Calculated properties

Within GGA-PBEsol, Cs3Rb3Au4I2 (space group C2/m) is found to have a compression modulus of 10 GPa.
Within PET-OMat-S (machine-learned potential), Sc3Zn2Ga (space group P-3m1) (-1.6% biaxial strain in the (0001) plane) is found to have a cell volume per atom of 18.4 Å^3/atom.
Mg3Zn4O7 (space group R3m) (+2% biaxial strain in the (0001) plane) was studied in HSE, where its calculated band gap equals 2.95 eV.
Ga4 Hf1 Sc3 Ta4 (space group No. 107) was studied in GGA-PBEsol, where its cell volume per atom equals 18.7 Å^3/atom.
V2B3 (space group Cmcm) (+1% uniaxial strain along [100]) was studied in GGA-PBEsol, where its lowest Γ-point phonon frequency excluding acoustic modes (imaginary reported as negative) equals 193.7 cm⁻¹.
ordered K0.25Rb0.75TlS (space group No. 156) was studied in GGA-PBEsol, where its ⟨ε∞⟩ equals 5.748 and its n_avg (long-wavelength limit, mean over directions) equals 2.398.
ordered In0.6Al0.4As0.2Sb0.8 (space group No. 160) ((10-10)-plane biaxial strain: +2%) was studied in vdW-DF2, where its cell volume per atom equals 36.2 Å^3/atom.
Within BLYP, lithium peroxide (space group No. 131) is found to have a formation energy from the elements of -1.34 eV/atom. Experimentally, Li2O2 (P63/mmc) has a formation enthalpy of -634.3 kJ/mol (298.15 K).
ordered AlP0.2As0.2Sb0.6 (space group No. 44) was studied in GW (G0W0@PBEsol), where its calculated band gap equals 1.56 eV.
Within GGA-PBEsol, TlZnInCl6 (space group P312) is found to have a compression modulus of 22 GPa.
Ir2 V1 Zn1 (space group No. 123) was studied in GGA-PBEsol, where its electronic density of states near the Fermi level (within about 0.2 eV) equals 0.750 states/eV per atom and its mean Fermi velocity ⟨vF⟩ equals 5.055 10⁵ m/s.
Within sX-LDA, F6 Ni1 Rh1 (space group No. 148) ((0001)-plane biaxial strain: -1.2%) is found to have a maximum local spin moment of 1.846 Bohr magnetons.
Within WC, Ag1 Ni1 P1 (space group No. 216) is found to have an electronic density of states near the Fermi level (within about 0.2 eV) of 0.649 states/eV per atom and a mean Fermi velocity ⟨vF⟩ of 5.956 10⁵ m/s.
Within r²SCAN, ordered ScSe0.5S0.5 (space group No. 166) is found to have a cell volume per atom of 19.0 Å^3/atom.
Within r²SCAN, Ag2 Se4 Si1 Zn1 (space group No. 7) is found to have a formation energy from the elements of -0.47 eV/atom.
zinc aluminum selenide (space group No. 111) was studied in HSE06+BSE, where its refractive index n at 589 nm with electron-hole interaction equals 2.756.
Within r²SCAN, Pt5AlP (space group P4/mmm) is found to have an electronic density of states near the Fermi level (within about 0.2 eV) of 0.136 states/eV per atom.
Within GGA-PBEsol, Au5 Ta1 (space group No. 65) is found to have a formation energy from the elements of 0.04 eV/atom.
Within GGA-PBEsol, In4 N1 P3 (space group No. 160) (biaxially strained by +3% in the (0001) plane, cell otherwise fixed) (remark: doubtful: the average over energy may be far from the value at the Fermi level itself, and can even change the other way) is found to have an electronic density of states near the Fermi level (within about 0.2 eV) of 0.063 states/eV per atom.
CoPdNi4 (space group P3m1) (-1.2% uniaxial strain along [11-20]) was studied in HISS (remark: doubtful: the cell isn't fully relaxed), where its net magnetic moment μ equals 0.99 μB per atom.
anti-rutile dititanium nitride (under uniaxial strain of +1.5% in the [110] direction, other dimensions fixed) was studied in PET-OMat-S (machine-learned potential), where its strain-induced change in total energy equals 2.846 meV/atom and its σ (uniaxial, tension positive) equals 4.370 GPa.
Within GGA-PBEsol, Al1 Ga1 Ni1 Pd1 (space group No. 99) is found to have an electronic density of states near the Fermi level (within about 0.2 eV) of 0.368 states/eV per atom, a mean Fermi velocity ⟨vF⟩ of 7.625 10⁵ m/s, an isotropic shear modulus μ (Hill approximation) of 52.60 GPa, a Young's modulus (Voigt–Reuss–Hill average) of 143.2 GPa, a single-crystal elastic constant C11 of 206.8 GPa and a single-crystal elastic constant C12 of 150.2 GPa.
ordered Mg0.5Cd0.5SiSb2 (space group No. 82) was studied in HLE16, where its direction-averaged hole mass mh (harmonic mean) equals 0.137 mₑ.
Within PBE0-1/3, ordered Mg0.25Cd0.75Se0.25Te0.75 (space group No. 25) (+2% uniaxial deformation along [010]) is found to have a calculated band gap of 2.91 eV.
Within r²SCAN, Ge1 Li1 Pd1 Y1 (space group No. 216) is found to have a density ρ of 6.673 g cm⁻³, an average nearest-neighbour interatomic distance of 2.811 Å, a cell parameter a of 6.492 Å and a mean distance between the germanium site and the 8 closest atoms of 2.811 Å.
Within HSE, Ca1 Pd2 Sr1 Zn1 (space group No. 44) is found to have a formation energy from the elements of -0.71 eV/atom.
Within GGA-PBEsol, Ag3 Li1 S3 Se1 Ti1 (space group No. 160) is found to have a formation energy from the elements of -0.68 eV/atom.
Cl6 Mn2 Sr1 (space group No. 162) was studied in GGA-PBEsol, where its single-crystal elastic constant C33 equals 42.19 GPa, its single-crystal elastic constant C44 equals 17.28 GPa, its maximum local spin moment equals 4.444 Bohr magnetons, its νH equals 0.338, its longitudinal wave speed cL in a polycrystal equals 4.224 km/s and its polycrystalline shear wave velocity equals 2.089 km/s.
La4BiAsSb2 (space group P2/m) was studied in r²SCAN, where its cell volume per atom equals 34.3 Å^3/atom.
Within HSE, C1 Ga1 Zr3 (space group No. 221) is found to have a calculated band gap of 0.00 eV.
Within GGA-PBEsol, Cu1 Ni1 O2 (space group No. 12) is found to have an electronic density of states near the Fermi level (within about 0.4 eV) of 0.397 states/eV per atom, an electron spin polarization in an energy window around EF of 50.20 % and a maximum local spin moment of 1.099 Bohr magnetons.
Within GGA-PBEsol, Sc3 Se1 Te2 (space group No. 164) is found to have a lowest Γ-point phonon frequency excluding acoustic modes (imaginary reported as negative) of 98.14 cm⁻¹.